DFT results

Calculations on Ca4Ta2O9 [P-3c1] with r2SCAN, Reuss's bound at 300 K yield a r2SCAN Reuss-averaged bulk modulus at 300 K of 121.1 GPa.

Calculations on YCoNi [Imma, no. 74] with r2SCAN, Reuss's bound at 300 K yield a r2SCAN Reuss-averaged bulk modulus at 300 K of 104.0 GPa.

With r2SCAN, Reuss's bound at 300 K, we obtain for Nb4N5 [I4/m, no. 87] a r2SCAN Reuss-averaged bulk modulus at 300 K of 276.0 GPa.

Calculations on Pm2Ag [P4/mmm] with r2SCAN, Reuss's bound at 300 K yield a r2SCAN Reuss-averaged bulk modulus at 300 K of 44.8 GPa.

Calculations on Mg4ZnSe5 [R3m] with r2SCAN, Reuss's bound at 300 K yield a r2SCAN Reuss-averaged bulk modulus at 300 K of 50.7 GPa.

Calculations on Mg2ZnSeS2 [Cmc21] with r2SCAN, Reuss's bound at 300 K yield a r2SCAN Reuss-averaged bulk modulus at 300 K of 59.7 GPa.

With r2SCAN, Reuss's bound at 300 K, we obtain for Nd3S4 [I4/mmm] a r2SCAN Reuss-averaged bulk modulus at 300 K of 69.4 GPa.

With r2SCAN, Reuss's bound at 300 K, we obtain for orthorhombic CaHfO3 [Pnma, no. 62] a r2SCAN Reuss-averaged bulk modulus at 300 K of 163.6 GPa.

With r2SCAN, Reuss's bound at 300 K, we obtain for monoclinic wolframite ScNbO4 a r2SCAN Reuss-averaged bulk modulus at 300 K of 175.6 GPa.

Calculations on Al3Si [Pm-3m] with r2SCAN+rVV10, Reuss's bound at 300 K yield a r2SCAN Reuss-averaged bulk modulus at 300 K of 81.4 GPa.

With r2SCAN, Reuss's bound at 300 K, we obtain for ordered InAs0.25P0.75 [Amm2, no. 38] a r2SCAN Reuss-averaged bulk modulus at 300 K of 63.9 GPa.

Calculations on PrNi [Cmcm] with r2SCAN, Reuss's bound at 300 K yield a r2SCAN Reuss-averaged bulk modulus at 300 K of 53.0 GPa.

With r2SCAN+rVV10, Reuss's bound at 300 K, we obtain for Sc2SbTe [P63/mmc, no. 194] a r2SCAN Reuss-averaged bulk modulus at 300 K of 68.0 GPa.

With r2SCAN, Reuss's bound at 300 K, we obtain for GeSiO4 [I-4] a r2SCAN Reuss-averaged bulk modulus at 300 K of 26.4 GPa.

When InN (wurtzite, P63mc) is measured, the bulk modulus is 126 GPa. With r2SCAN, Reuss's bound at 300 K, we obtain for zincblende InN a r2SCAN Reuss-averaged bulk modulus at 300 K of 136.0 GPa.

Calculations on Sr4SnN4 [P-1, no. 2] with r2SCAN, Reuss's bound at 300 K yield a r2SCAN Reuss-averaged bulk modulus at 300 K of 70.8 GPa.